DFT results

monoclinic Ca4Ni4Al (C2/m) by DFT (LDA) (remark: doubtful) => density of states within about 0.2 eV of the Fermi level 0.533 states/eV per atom
tetragonal VIr4Co3 (I4/mmm) by BLYP => density of states within about 0.2 eV of the Fermi level 1.133 states/eV per atom, spin polarisation near the Fermi level -4.18 %, largest spin moment on one atom 1.243 μB
trigonal Co4Pd3Ni3 (P3m1), [11-20] axis strained uniaxially by -1% by hybrid DFT (HSE06) => density of states within about 0.2 eV of the Fermi level 0.332 states/eV per atom, spin polarisation near the Fermi level -29.81 %, largest spin moment on one atom 2.257 μB
AuAgPd2In2 (P3m1), +3% biaxial strain in the (0001) plane by DFT (LDA) => density of states within about 0.2 eV of the Fermi level 0.392 states/eV per atom
Cu5Zn4Pb (P4/mmm) by LDA (VWN) => density of states within about 0.2 eV of the Fermi level 0.288 states/eV per atom
orthorhombic Pt3Ag (Pmm2) by hybrid DFT (HSE06) => density of states within about 0.2 eV of the Fermi level 0.746 states/eV per atom, mean Fermi velocity 4.439 10⁵ m/s
rhombohedral HgCoS2 (R-3m) by mBEEF => density of states within about 0.2 eV of the Fermi level 0.551 states/eV per atom, mean Fermi velocity 4.082 10⁵ m/s
corundum-type V2O3, at a pressure of 6 GPa by SCAN+rVV10 => density of states within about 0.2 eV of the Fermi level 0.465 states/eV per atom, spin polarisation near the Fermi level 100 %, largest spin moment on one atom 1.883 μB [measured: V2O3 (R-3c) at ambient pressure: ordered moment = 1.2 μB (for V)]
Ni2GeSi (Pmc21), -0.8% uniaxial strain along [100] by DFT-PBEsol (remark: doubtful: the k-mesh, or the interpolation on it, may be too coarse) => density of states within about 0.2 eV of the Fermi level 0.287 states/eV per atom
In3GaAs4 (I4/mmm), at 1 GPa by DFT-PBEsol => density of states within about 0.2 eV of the Fermi level 0.535 states/eV per atom
Pd2InBi3 (Amm2) by DFT-PBEsol => density of states within about 0.2 eV of the Fermi level 0.503 states/eV per atom
Zn2Ge3 (C2/m), on the lattice of Mg2Ge3 by TM => density of states within about 0.2 eV of the Fermi level 0.472 states/eV per atom
BaSrMnZn2As2O2 (I4mm) by BEEF-vdW (remark: doubtful: the average over energy may be far from the value at the Fermi level itself, and can even change the other way) => density of states within about 0.2 eV of the Fermi level 0.232 states/eV per atom, spin polarisation near the Fermi level -61.56 %
tetragonal Ni4Cu2InGa (I4/mmm) by rev-vdW-DF2 => density of states within about 0.2 eV of the Fermi level 0.328 states/eV per atom
orthorhombic Fe4Co3Ni (Pmmm) by GAM => density of states within about 0.2 eV of the Fermi level 0.869 states/eV per atom, spin polarisation near the Fermi level -68.47 %, largest spin moment on one atom 3.016 μB
monoclinic Ni2CuSe6 (C2/m) by vdW-DF3-opt2 => density of states within about 0.2 eV of the Fermi level 0.540 states/eV per atom
VNi2Al (P4/mmm), -1% biaxial strain in the (001) plane by DFT (r2SCAN) => density of states within about 0.2 eV of the Fermi level 0.887 states/eV per atom, mean Fermi velocity 3.250 10⁵ m/s, energy relative to the unstrained cell 0.865 meV/atom, mean in-plane stress, positive in tension -1.570 GPa
orthorhombic WIr (Cmmm), under +4.5% shear between [001] and [100] by DFT (r2SCAN) => density of states within about 0.2 eV of the Fermi level 0.697 states/eV per atom, mean Fermi velocity 4.121 10⁵ m/s, energy relative to the unstrained cell 16.87 meV/atom, shear stress 7.899 GPa
monoclinic Au3AgSn3 (Cm), under biaxial strain of -1% in the (100) plane by DFT (LDA) => density of states within about 0.2 eV of the Fermi level 0.379 states/eV per atom
tetragonal Zr2IrNi3Si4 (P-4m2) by SG4 => density of states within about 0.2 eV of the Fermi level 0.403 states/eV per atom
CsCl-type TaMo, using the MoW cell parameters by GW (G0W0 from PBEsol) => density of states within about 0.2 eV of the Fermi level 0.579 states/eV per atom, mean Fermi velocity 8.155 10⁵ m/s
Co2IrNi (P4/mmm) by DFT (LDA) => density of states within about 0.2 eV of the Fermi level 1.409 states/eV per atom, mean Fermi velocity 2.812 10⁵ m/s, spin polarisation near the Fermi level -5.16 %, largest spin moment on one atom 1.359 μB
tetragonal ZrTaNi2Ge4 (P4mm), under +3.6% shear between [001] and [100] by DFT (r2SCAN) => density of states within about 0.2 eV of the Fermi level 0.744 states/eV per atom, energy relative to the unstrained cell 6.694 meV/atom, shear stress 3.865 GPa
hexagonal BaCuSi (P6_3/mmc) by DFT (r2SCAN) => density of states within about 0.2 eV of the Fermi level 0.647 states/eV per atom
tetragonal HfCuSi2 (P4/nmm) by rev-vdW-DF2 => density of states within about 0.2 eV of the Fermi level 0.384 states/eV per atom
tetragonal Lu3ZnN (P4/mmm) by SCAN+rVV10 (remark: doubtful: the cell isn't fully relaxed) => density of states within about 0.2 eV of the Fermi level 0.820 states/eV per atom
tetragonal URuIn5 (P4/mmm) by LDA (VWN) (remark: not the ground state) => density of states within about 0.2 eV of the Fermi level 1.325 states/eV per atom, spin polarisation near the Fermi level 53.46 %, largest spin moment on one atom 1.957 μB
monoclinic Ba3SrAu2O (C2/m), [010] axis strained uniaxially by -0.5% by vdW-DF-cx => density of states within about 0.2 eV of the Fermi level 0.750 states/eV per atom
tetragonal FeCoAl2 (P4/mmm) by SCAN+rVV10 => density of states within about 0.2 eV of the Fermi level 0.259 states/eV per atom, mean Fermi velocity 5.028 10⁵ m/s, spin polarisation near the Fermi level 40.84 %, largest spin moment on one atom 1.238 μB
monoclinic ordered Zn4Al0.5Ga0.5 (C2/m) by WC => density of states within about 0.2 eV of the Fermi level 0.293 states/eV per atom
cubic Pt6GaSn (Fm-3m), at a pressure of 12 GPa by hybrid DFT (HSE06) => density of states within about 0.2 eV of the Fermi level 0.339 states/eV per atom
AgCu2Bi4 (R-3m) by r2SCAN+SOC => density of states within about 0.2 eV of the Fermi level 0.450 states/eV per atom